Simulation summary

At the r2SCAN+U level, HfMnLaO5 (C2) shows a magnetic moment per atom of 0.00 μ_B/atom.
According to r²SCAN, PdCoCrSrP3 (Pbcm) (remark: the magnetic order is undecided) has a magnetic moment per atom of 0.39 μ_B/atom.
According to HSE, ReCa2O4 (Pbca) has a magnetic moment per atom of 0.00 μ_B/atom.
According to r²SCAN, CrMoTi2 (Cmmm) has a magnetic moment per atom of 0.00 μ_B/atom.
According to r2SCAN+U, V2MoO5 (P-1) has a magnetic moment per atom of 0.38 μ_B/atom.
According to r2SCAN+rVV10, ScHfC2N5 (C2) has a magnetic moment per atom of 0.00 μ_B/atom.
According to r2SCAN+U, Cu3NiO5 (P1) has a magnetic moment per atom of 0.07 μ_B/atom.
According to r2SCAN+rVV10, SnInTe (R-3m) has a magnetic moment per atom of 0.00 μ_B/atom.
At the r2SCAN+rVV10 level, Tc2SBr2Cl4 (C2/m) shows a magnetic moment per atom of 0.00 μ_B/atom.
At the r2SCAN+rVV10 level, Mn2GeVTe2 (Cmcm) shows a magnetic moment per atom of 1.73 μ_B/atom.
According to r²SCAN, Ti5Fe2AlC5 (P4/mmm) has a magnetic moment per atom of 0.00 μ_B/atom.
At the HSE level, Hf7Sr2O16 (R-3) shows a magnetic moment per atom of 0.00 μ_B/atom.
At the HSE level, ReIn6O12 (R-3) shows a magnetic moment per atom of 0.00 μ_B/atom.
At the r2SCAN+rVV10 level, chalcopyrite CdGeAs2 shows a magnetic moment per atom of 0.00 μ_B/atom.
At the rev-vdW-DF2 level, Bi4As2Se3 (P-3m1) shows a magnetic moment per atom of 0.00 μ_B/atom.
At the r2SCAN+rVV10 level, In3SbS4 (Pnma) shows a magnetic moment per atom of 0.00 μ_B/atom.